Computed values

NiPSe3 [C2/m], (131) surface, ending in P over Ni2Se6 / r2SCAN+rVV10 / perpendicular relaxation of the outermost phosphorus atoms away from the slab's central plane: 0.30 Å
La2NiAgZn [P21/m], (10-1) surface, ending in La over Ag / DFT (r2SCAN) / perpendicular relaxation of the outermost lanthanum atoms away from the slab's central plane: 0.12 Å